At the DFT-r2SCAN level, rhombohedral zinc fluorogermanate (ZnGeF₆) [#148] shows a D_calc of 4.44 g/cc, a formation energy with respect to competing phases of -102 meV atom⁻¹ and an energy of cohesion of 3.98 eV/atom. According to r2SCAN+rVV10, tetragonal O1 Tl3 Y1 [#129] has a D_calc of 9.96 g/cc, a formation energy with respect to competing phases of 31 meV atom⁻¹, an energy of cohesion of 4.22 eV/atom and a D(E_F) of 0.37 per eV per atom.